Calculations on interstitial Ru in diamond cubic Si (Fd-3m) (charge -1, spin 1/2, about D2d symmetry, nucleus: Ru with 10 Si at 2.44 to 2.73 Å, part of the defect and with the most spin) with HSE06 (remark: transition-metal guests' couplings missed their lab check; the orbital term is left out, and may be large) yield a ¹⁰¹Ru Fermi-contact hyperfine parameter of 63.6 MHz and a ¹⁰¹Ru anisotropic hyperfine constant b (A∥ = a + 2b) of 16.2 MHz.